First-principles data

crystal; symmetry; system; experimental value; method; remark; result
CuO₃Pd₂; Cccm, orthorhombic; -; -; PBEsol with ACBN0's U's; -; ⟨U_p⟩ (ACBN0, most electronegative anion) 4.9 eV
AcNbO₆Zr; Pna2₁, orthorhombic; -; -; PBE0; without LO-TO splitting; top zone-centre optical mode 835 cm-1
BaO₈Si₂Y₂; P3, trigonal; -; -; r²SCAN; -; atomic volume 15 Å3/atom
CdSb₂Zn; Pca2₁, orthorhombic; -; -; r2SCAN+rVV10; -; net magnetization 0.0 μB per atom
GeLuSe₃; P3̄1m, trigonal; -; -; HSE06; -; calculated band gap E_g 1.9 eV
BaCuZn₁₂; Fm3̄c, cubic; -; -; r²SCAN; -; "density ρ 7.33 g/cm³; decomposition energy (negative if stable) -26 meV atom⁻¹; cohesive energy E_c 1.92 eV atom⁻¹; density of states at the Fermi level 0.20 per eV per atom"
BaCaAg4; P6/mmm; -; -; r²SCAN; -; bulk modulus 43 GPa
B₂Ir₃La; P6/mmm, hexagonal; -; -; r2SCAN, with independent particles; -; "193 nm k value of the film 1.94; film refractive index at 193 nm 2.15; thickness giving an optical density (OD) of 3 at a wavelength of 193 nm 54 nm"
ZnWN2; P63mc; -; -; HSE06; -; atomic volume 10 Å3/atom
Mg₃RuY₂; P4/mmm, tetragonal; spin-orbit: if heavy; -; r2SCAN with the coupling to phonons; -; r2SCAN electronic specific heat coefficient γ, including any spin-orbit correction 7.43 mJ/(mol K²)
C₅TaV₄; I4/m, tetragonal; -; -; r²SCAN; -; calculated band gap E_g 0.0 eV
B2AsP; Pmn21; -; -; HSE06; -; calculated direct gap E_g^dir 1.92 eV
PSi₆; Pnma, orthorhombic; -; -; r²SCAN; -; ΔE_f 0.0 eV atom⁻¹
Al₂N₄W; R3̄, rhombohedral; temperature: 300; -; r²SCAN; -; "max. principal κ_L (300 K, BTE, r2SCAN) 48.58 W/(m·K); r2SCAN-BTE orientationally averaged lattice thermal conductivity at room temperature in the isotopically pure limit 34.38 W/(m·K); four-phonon scattering fraction for heat-carrying modes at room temperature from the Boltzmann transport equation with r2SCAN 2.4 %; Λ_50 at room temperature (phonon BTE, r2SCAN) 325.8 nm; lattice thermal conductivity κ_a at room temperature from r2SCAN BTE calculations 26.39 W/(m·K); lattice thermal conductivity along the b axis at room temperature (BTE, r2SCAN) 26.39 W/(m·K)"
Be₂HgTe₄Zn; Pc, monoclinic; -; -; HSE06; -; "minimum vertical separation between the two lowest conduction bands near the CBM (HSE06, up to 5 eV) 0.04 eV; heavier of the HSE06 electron and hole DOS masses 0.65 m0"
MnP-type GePt; Pnma, orthorhombic; -; -; r2SCAN, from the optical spectrum; -; plasma frequency of the Drude term 4.55 eV
AgLiO₃Ti; C2/m, monoclinic; -; -; HSE06; -; calculated band gap E_g 3.2 eV
Lu2W3O12; R-3c; -; -; r²SCAN; -; net magnetization 0.0 μB per atom
MgSe₂Zn; Pmc2₁, orthorhombic; -; -; r2SCAN+rVV10; -; bulk modulus 58 GPa
GeLi₆SSbSe; I4mm, tetragonal; -; -; r²SCAN; -; "width of the photon-energy range with indefinite permittivity 1.29 eV; C* 23; L* 78; red–green coordinate a* -5; CIELAB b* 23; smallest principal plasma frequency ħω_p 0.67 eV"
Cu4Zn2SnSiTe8; P-4; temperature: 300; -; Boltzmann equation in PET-MAD, on a structure that the potential relaxed and DFT didn't; -; "ratio of coherences' conductivity κ_C to total lattice thermal conductivity at room temperature (Boltzmann equation, machine-learned force field) 1.57 %; MLIP-BTE ratio of four-phonon to total scattering for heat-conducting modes at room temperature 14.8 %; phonon MFP at 50% of cumulative κ_L at room temperature from the Boltzmann transport equation with an MLIP 127.9 nm; BTE-calculated a-axis lattice thermal conductivity κ_L at room temperature using a machine learning potential (MLP) 7.77 W/(m·K); lattice thermal conductivity along the b axis at room temperature from the Boltzmann transport equation with a machine-learning potential 7.77 W/(m·K); lattice thermal conductivity κ_L in the c direction at room temperature from the phonon BTE with a machine learning interatomic potential 7.26 W/(m·K)"
As₄Cs₂Sb₃Tl; P2₁2₁2₁, orthorhombic; (102) surface plane; -; r2SCAN+rVV10; -; specific surface energy 0.2 J/m2
GdO₄V₂; Fddd, orthorhombic; -; -; r2SCAN+U; -; calculated direct gap E_g^dir 0.82 eV
K₅Se₃; I4/m, tetragonal; -; -; HSE06; -; calculated band gap E_g 1.6 eV
CaN₄; I4/mmm, tetragonal; -; -; r²SCAN; -; bulk modulus 61 GPa
zinc-blende BeS; F-43m; -; band gap 5.5 eV; HSE06; -; calculated band gap E_g 4.1 eV
Al₄As₇Ga₂LiSn; R3m, rhombohedral; -; -; HSE06; -; calculated direct gap E_g^dir 1.95 eV
NdRhTe; F4̄3m, cubic; temperature: 300; -; r2SCAN+rVV10; -; "max. principal κ_L (300 K, BTE, r2SCAN) 3.80 W/(m·K); r2SCAN-BTE orientationally averaged lattice thermal conductivity at room temperature in the isotopically pure limit 3.86 W/(m·K); 4ph share of heat-carrying phonon scattering at room temperature in vdW-corrected r2SCAN 12 %; Λ_50 at room temperature (phonon BTE, r2SCAN) 16.9 nm; lattice thermal conductivity κ_a at room temperature from r2SCAN BTE calculations 3.80 W/(m·K); lattice thermal conductivity along the b axis at room temperature (BTE, r2SCAN) 3.80 W/(m·K)"
B₂MgO₆Si; R3̄, rhombohedral; -; -; r2SCAN+rVV10; -; net magnetization 0.0 μB per atom
CdGeK₂Te₆Zn₂; C2/c, monoclinic; -; -; r²SCAN; -; atomic volume 35 Å3/atom
AlO₃Sc₄; P6₃/mmc, hexagonal; -; -; r2SCAN, for the best-conducting or the mean polarisation; above a zero of ε1 at 0.38 eV that is too damped to count; lowest plasmon resonance energy (max-conductivity or avg. polarization) 14.17 eV
Cu₈MgO₁₆Y₃; P1, triclinic; -; -; r2SCAN+U; the magnetic order is undecided; energetic preference for ferromagnetism over the lowest-lying alternative ordering 0.0 meV per magnetic atom